DFT results

HSE06 predicts that PbSiAs₂ [I4̄2d] (remark: without LO-TO splitting) has a highest-frequency Γ mode without LO–TO splitting of 410 cm-1. PBEsol gives V4CoAg [P4/mmm] (on the lattice of Ti4CoAg) (remark: without LO-TO splitting) a highest-frequency Γ mode without LO–TO splitting of 241 cm-1.